Task: estimate the r²SCAN+rVV10 result for a free-standing (011) film of 8 cation layers cut from monoclinic (P21/c) ZrO2 (at -1.5% biaxial strain, bare) (remark: not checked against measurements).
Answer: ⟨q_Bader⟩ of cations in cation layer 1 (surface layer = 1, average of both faces) 2.59 e, ⟨q_Bader⟩ of cations in cation layer 2 (surface layer = 1, average of both faces) 2.64 e, ⟨q_Bader⟩ of cations in cation layer 3 (surface layer = 1, average of both faces) 2.67 e and ⟨q_Bader⟩ of cations in cation layer 4 (surface layer = 1, average of both faces) 2.67 e

Task: estimate the r²SCAN+rVV10 result for a substrate-free HfO₂ film 8 cation layers thick, cut parallel to the (1̄01) plane of the monoclinic P21/c crystal (H₂O uptake: 5 per 35 Å² per face) (remark: not checked against measurements; some molecules are loosely bound and turn easily; sensitive to the arrangement of H).
Answer: average Bader charge on the cations of cation plane 1, counting from the surface of higher vacuum energy 2.65 e, average Bader charge on the cations of cation plane 2, counting from the surface of higher vacuum energy 2.65 e, average Bader charge on the cations of cation plane 3, counting from the surface of higher vacuum energy 2.65 e, average Bader charge on the cations of cation plane 4, counting from the surface of higher vacuum energy 2.65 e, average Bader charge on the cations of cation plane 5, counting from the surface of higher vacuum energy 2.65 e and average Bader charge on the cations of cation plane 6, counting from the surface of higher vacuum energy 2.65 e